First-principles data

We ran r²SCAN ΔSCF on r²SCAN+rVV10 geometries on a surface Hf atom (bonded to 6 O, and to O of the adsorbate; 1.9 Å below the adsorbate-free surface's top heavy atom; one of 2 alike) beside intact adsorbed tricarbonyl(2,3-dimethylbutadiene)ruthenium on hydroxylated monoclinic HfO2(-111), with 2.3 terminal OH and 2.3 bridging OH per nm² (coverage 0.76 per nm²) (remark: its lab check passed, but had no case like this; its calibration, in a metal, may not carry over; less sure for a transition metal in a compound) and found that its Hf 4f7/2 XPS peak position on a binding-energy scale zeroed at the adsorbate-free surface's vacuum level and calibrated with one measured line is 21.48 eV.